Crystal & Symmetry & System & Functional & Remark & Result \\
\hline
amorphous Ga-Zn oxide (Ga:Zn = 2:1) & - & 15 O atoms (those within 4 Å of the defect) at an O vacancy holding two H (charge 0; as two H on metals; the missing O was bonded to 3 Ga; nearest metals Ga at 1.9 Å, Ga at 2.0 Å, Ga at 2.4 Å, Ga at 3.3 Å and Ga at 3.4 Å) & DFT (r2SCAN) & not checked against measurements; a learned potential made the glass & average initial-state O 1s BE shift vs. the same atoms in the defect-free cell -0.04 eV \\
O vacancy with 2 added H atoms near the amorphous HfO2/amorphous In2O3 interface & - & 6.5 Å into the amorphous In2O3 from interface 1 & HISS & one site in one model; a lower structure may be missing; the passivant doesn't stay bonded at the defect; a nearby site is lower; a lower state of another sort isn't counted; includes a wider rearrangement of the stack; an unsure charge correction; not checked against measurements & total binding energy with respect to 2 isolated H atoms (positive = stable), Fermi level at the a-In2O3 valence band edge 13.16 eV; binding energy of 2 H relative to free atoms (positive = bound), with the Fermi level at midgap of amorphous In2O3 10.20 eV; energy released on binding 2 free H atoms, for EF = E_CBM of amorphous In2O3 7.24 eV \\
4H-SiC (P63mc) with As on 2.08% of the C sites (1.0×10²¹ cm⁻³) & - & periodic array of neutral dopants, site beside 4 Si (hexagonal), at the undoped r2SCAN lattice, site symmetry 3m, no spin-orbit coupling & DFT (r2SCAN) & not checked against measurements; another form is close in energy, and other methods may prefer it & Fermi energy measured from the bottom of the conduction band for rigid filling of the undoped host bands with as many electrons 0.331 eV; D(EF) for rigid bands of the pure host at matched electron density 6.6e+21 per eV per cm³ \\
amorphous In-Ga-Zn oxide (In:Ga:Zn = 10:1:1) & - & metal with a share of the trapped electrons at an O vacancy (charge 0) & HSE06 on r2SCAN geometries & such values missed their lab check, which had only other elements; a learned potential made the glass; most sites may ionize in a larger cell; some sites include a lasting rearrangement of the glass & 27-site mean of the magnitude of C_Q = eQV_zz/h for In-115 where the atom in question is In 192 MHz; ¹¹⁵In C_Q magnitude (min. of 27 In sites) 71 MHz; maximum magnitude of the ¹¹⁵In quadrupolar coupling constant C_Q over 27 In sites 371 MHz; spread (1 s.d.) in the absolute value of the nuclear quadrupole coupling constant C_Q of ¹¹⁵In among 27 sites where the atom is indium 70 MHz; ¹¹⁵In C_Q magnitude (mean of the 3 sites with 3 O neighbors) 261 MHz; ¹¹⁵In C_Q magnitude (mean of the 15 sites with 4 O neighbors) 191 MHz \\
Si(100)-(2×1), with one H on each dimer atom & - & etch step (*Si)2(*SiH)SnH + HCl(g) → (*Si)2SnHCl + *SiH2 (HCl breaking the Sn-Si dimer bond; Sn in place of the reacting Si atom), 1.18 nm² cell & r2SCAN+rVV10 & - & length of the newly formed Sn–Cl bond in the product 2.37 Å; length of the newly formed Si–H bond in the product 1.48 Å \\
(101)-oriented alpha-cristobalite SiO2 with 4.9 surface NH2 sites per nm² & - & band of the wag of NH2 bonded to Hf and Si (the lower in wavenumber of 2 such; one mode per cell) at the reacting site after the step N-H* + HfCl4 → N-HfCl3* + HCl, 1.6 nm² cell & r2SCAN+rVV10 & such values missed their lab check in r2SCAN+rVV10; one of several forms of this termination; the product may have lower forms & ω_harm 896 cm⁻¹ \\
zinc-blende InP & F-43m & Hf on In's site, charge +1 & hybrid DFT (HSE06) & - & d(Hf–P) for the 4 closest P atoms 2.52 Å; Hf–P stretching force constant for the 4 nearest P neighbors 8.0 eV/Å² \\
NiAl(110) (clean surface) & - & O atom (bonded to C, and to Al of the surface) of intact adsorbed HCOOH, coverage 1.08 per nm² & PBEsol ΔSCF on r2SCAN+rVV10 geometries & not checked against measurements & O 1s core-electron binding energy shift (ΔCEBE) relative to O bound to C in an isolated HCOOH molecule once the adsorbate-free substrate's work function is added -3.35 eV \\